Simulation summary

Calculations on monoclinic W$_2$S$_3$Se (space group P2/m) with PBE+D3(BJ) yield an energy relative to the Pmm2 order of -1.605 meV/atom.

Calculations on tetragonal In$_2$PSb (space group P$\bar{4}$m2) (ordered P$\bar{4}$m2 structure with 33% unlike-atom pairs) with PBE+D3 (remark: doubtful: it includes the strain energy of another functional's geometry) yield an energy relative to the Pmm2 order of -3.492 meV/atom.

With GGA-PBE, we obtain for monoclinic Nb$_4$AsP$_3$ (space group Cm) an energy relative to the Pmm2 order of 5.097 meV/atom.

Calculations on orthorhombic Mo$_2$S$_3$Se (space group Pmn2$_1$) with MACE-MPA-0+D3(BJ) (machine-learned potential) yield an energy relative to the Pmm2 order of 0.483 meV/atom.

Calculations on double perovskite ScBa$_2$TaO$_6$ (ordered P4/mmm structure with 100% unlike-atom pairs) with MACE-MPA-0 (machine-learned potential) yield an energy relative to the Pmm2 order of -62.09 meV/atom.

Calculations on tetragonal In$_4$P$_2$AsSb (space group P$\bar{4}$m2) with r²SCAN yield an energy relative to the Pmm2 order of 2.301 meV/atom.

Calculations on monoclinic HgCdSeTe (space group Pm) with WC (remark: doubtful: it includes the strain energy of another functional's geometry) yield an energy relative to the Pmm2 order of -1.061 meV/atom.

With PBE+D3, we obtain for tetragonal CdZnSeTe (space group I$\bar{4}$m2) (remark: doubtful: it includes the strain energy of another functional's geometry) an energy relative to the Pmm2 order of 4.741 meV/atom.

With r²SCAN, we obtain for monoclinic Nb$_4$CN$_3$ (space group C2/m) (chemically ordered, P$\bar{3}$m1) (remark: doubtful: it includes the strain energy of another functional's geometry) an energy relative to the Pmm2 order of -4.824 meV/atom.

With MS2, we obtain for Ga3AlAs4 (space group Pc) (remark: doubtful: it includes the strain energy of another functional's geometry) an energy relative to the Pmm2 order of 0.002 meV/atom.

Calculations on orthorhombic WMoO$_6$ (space group Cmcm) (ordered Cmcm structure with 67% unlike-atom pairs) with GGA-PBEsol yield an energy relative to the Pmm2 order of 1.896 meV/atom.

With r²SCAN, we obtain for orthorhombic In$_3$P$_2$As (space group Imm2) an energy relative to the Pmm2 order of -1.242 meV/atom.

With HSE, we obtain for tetragonal BaSrTi$_2$O$_6$ (space group P4/mmm) (remark: doubtful: it includes the strain energy of another functional's geometry) an energy relative to the Pmm2 order of 9.526 meV/atom.

Calculations on orthorhombic InGaAsSb (space group Ima2) with optB88-vdW (remark: doubtful: it includes the strain energy of another functional's geometry) yield an energy relative to the Pmm2 order of 1.718 meV/atom.

Calculations on In4PAs3 (space group Fmm2) with optB88-vdW (remark: doubtful: it includes the strain energy of another functional's geometry) yield an energy relative to the Pmm2 order of -0.512 meV/atom.

With r²SCAN, we obtain for orthorhombic Sc$_2$InGaN$_4$ (space group Fmmm) (remark: doubtful: it includes the strain energy of another functional's geometry) an energy relative to the Pmm2 order of 4.267 meV/atom.

With PBE+D4, we obtain for orthorhombic In$_3$Al$_3$P$_3$Sb$_2$As (space group Amm2) (remark: doubtful: it includes the strain energy of another functional's geometry) an energy relative to the Pmm2 order of -5.807 meV/atom.

With PET-OMat-S (machine-learned potential), we obtain for orthorhombic Ga$_3$AlP$_2$As$_2$ (space group I2$_1$2$_1$2$_1$) an energy relative to the Pmm2 order of 0.382 meV/atom.

Calculations on hexagonal W$_3$MoSe$_8$ (space group P6$_3$/mmc) with PBE+D3(BJ) yield an energy relative to the Pmm2 order of -0.413 meV/atom.

Calculations on tetragonal In$_2$SbAs (space group P$\bar{4}$m2) (ordered P$\bar{4}$m2 structure with 22% unlike-atom pairs) with PET-OMAD-S+D3(BJ) (machine-learned potential) yield an energy relative to the Pmm2 order of -1.323 meV/atom.

With GGA-PBEsol, we obtain for Al2GaInN4 (space group #6) an energy relative to the Pmm2 order of 1.353 meV/atom.

With PW91, we obtain for tetragonal CrMn$_2$GaN (space group P4/mmm) (ordered P4/mmm structure with 33% unlike-atom pairs) (remark: doubtful: it includes the strain energy of another functional's geometry) an energy relative to the Pmm2 order of -1.121 meV/atom.

Calculations on orthorhombic NbW$_3$S$_8$ (space group Cmcm) with LDA (remark: doubtful: it includes the strain energy of another functional's geometry) yield an energy relative to the Pmm2 order of -4.945 meV/atom.

Calculations on orthorhombic Pb$_2$ZrSnO$_6$ (space group Amm2) with AM05 (remark: doubtful: it includes the strain energy of another functional's geometry) yield an energy relative to the Pmm2 order of -9.246 meV/atom.